DFT results

trigonal HfPtSSe₃ in No. 156 by r²SCAN+D3(BJ) => unit-cell parameter a 3.694 angstrom, c 11.62 angstrom, ρ 7.772 g/cm^3, nearest-neighbor distance averaged over all atoms 2.545 angstrom, minimum first-shell distance around Se 2.505 angstrom, largest Se–ligand distance in the first coordination shell 2.668 angstrom
rhombohedral Mg₂Cd₃SeTe₄ in No. 160 by HSE06 hybrid DFT => computed minimum vertical band gap 1.486 eV
cubic PbHg₃Te₄ in No. 215 by PET-MAD-S 1.6 (machine-learned potential) => bulk modulus 36 GPa
monoclinic magnesium tungstate, -1% biaxial strain in the (001) plane by mBJ => computed minimum vertical band gap 4.761 eV [observed: unstrained MgWO4 (wolframite, P2/c): band gap 4.06 eV (direct, optical absorption)]